First-principles data

Q: What does rev-vdW-DF2//r2SCAN+rVV10 give for the etch step (*Si)Si(OH)3 + HF(g) → *SiH + SiF(OH)3(g) (HF breaking the last Si-Si back bond) on Si(111) with a single hydrogen atom chemisorbed on each first-layer silicon atom (1.15 nm² supercell) (remark: r2SCAN+rVV10 missed its lab check on barriers)?
A: The reaction barrier measured from the adsorbed initial state is 1.52 eV, the ΔETS vs. isolated reactants is 0.99 eV and the reverse barrier height measured from the adsorbed product state is 2.34 eV.

Task: estimate the transition-state theory on r2SCAN+rVV10 result for the reaction O-H* + Hf(NMe2)4 → O-Hf(NMe2)3* + HNMe2 (Hf(NMe2)4 = tetrakis(dimethylamido)hafnium) at a full inhibitor layer of butanethiol (bound by BuSH + OH* → C4H9S* + H2O; 5.2 per nm²) on a-InGaZnO4 (6.9 OH/nm²) (surface cell area 1.16 nm², p = 10 Pa) (remark: not checked against measurements; from a constrained structure, not a true saddle; one patch of a glass that a learned potential made; the final products' energy is unknown; the slab has a lower form; with estimated vibrations).
Answer: log10 of the site-normalized net reaction rate in s⁻¹ at 150 °C, with competing channels neglected -57.2, log10 of the site-normalized net reaction rate in s⁻¹ at 250 °C, with competing channels neglected -47.4 and log10 of the site-normalized net reaction rate in s⁻¹ at 350 °C, with competing channels neglected -40.7

Q: What does DFT (r2SCAN) give for substitutional Pd on the Ta site in amorphous Ta50Si20N30 (averaged over sites) (remark: a learned potential made the glass)?
A: The Bader effective charge of Pd, positive for electron loss is -0.59 e, the volume assigned to palladium by Bader partitioning of the charge density is 17.8 Å³, the magnetic moment of Pd is 0.0 Bohr magnetons and the nearest-neighbour distance from Pd is 2.21 angstrom.

Q: What does rev-vdW-DF2//r2SCAN+rVV10 give for trichloro(cyclopentadienyl)hafnium adsorbed on a full inhibitor layer of aniline (bound by aniline → C6H6N* + ½ H2; 1.9 per nm²), less one molecule per cell, on bare Ru(0001) (1.57 nm² cell) (remark: not checked against measurements)?
A: The adsorption energy for molecular (undissociated) adsorption, negative if favorable is -2.19 eV.